- ScInO₃ in #155: PBE calculated band gap 2.96 eV
- CuCdO2 in P3m1, on the lattice of CuZnO2: LDA calculated band gap 0.00 eV
- GeSi5N8 in Pm, +3% biaxial strain in the (001) plane: HSE06@PBE calculated band gap 5.01 eV
- CuSnO₂ in #99, +3% uniaxial strain parallel to [100]: PBE+D3 calculated band gap 0.00 eV